Computed values

| crystal | case | functional | remark | new Ge–Cl bond length in the product [Å] |
|---|---|---|---|---|
| Ge(111) whose top-layer Ge atoms each carry one H | etch step (*Ge)2GeCl2 + Cl(g) → (*Ge)GeCl3 + *Ge• (Cl• breaking the Ge-Ge back bond; once the site has reacted with 1 HCl), periodic surface cell, 1.25 nm² in area | r2SCAN+rVV10 | its electronic state is in doubt | 2.20 |